Computed values

## TaLi2O3 (space group No. 71)
r²SCAN results
atomic volume: 9.1 Å3/atom